According to DD-PBE0 on HSE06 geometries, substitutional Cu on the Zr site in monoclinic ZrO2 (charge 0, spin 1/2, about C1 symmetry, nucleus: Zr with 7 O at 2.04 to 2.27 Å, 4.74 Å from the atom with the most spin) (remark: hardly checked against measurements for such a metal; the isotropic part lacks core polarization) has an axial ⁹¹Zr hyperfine coupling b (A∥ = a + 2b) of -0.70 MHz.
At the r2SCAN on HSE06 geometries level, a vacancy of Hf next to a vacancy of O in HfZrO4 in Pc (polar orthorhombic phase, Hf and Zr in alternate (001) planes, charge -3, spin 1/2, on the O site with 2 Hf and 1 Zr at a mean 2.11 Å, about C1 symmetry, nucleus: Zr with 6 O at 2.02 to 2.28 Å, with the most spin) (remark: hardly checked against measurements for such a metal; the orbital term is left out, and may be large; the isotropic part lacks core polarization; in a test radical the isotropic part was over 25% off the all-electron value) shows an axial ⁹¹Zr hyperfine coupling b (A∥ = a + 2b) of -11.9 MHz.